First-principles data

formula; symmetry; system; functional; result
monoclinic AsNbS4; Cm; lattice parameters set to SbNbS4 values; r2SCAN+D3(BJ); computed bandgap energy 0.26 eV
rhombohedral CrFeCo4Ge2; R-3m; -; PBEsol; "density ρ 8.943 g/cm3; mean NN distance 2.429 Å; cell parameter a 4.006 Å; c-axis lattice parameter 19.59 Å; mean first-shell distance at the Co site 2.550 Å"
orthorhombic HfZr3O8; C222; biaxially strained by +3% in the (100) plane; HSE06@PBE; computed smallest valence-to-conduction band gap at the same k-point 6.171 eV
Fe2Ni; Cmme; -; PBEsol; magnetic moment per atom 1.70 μB/atom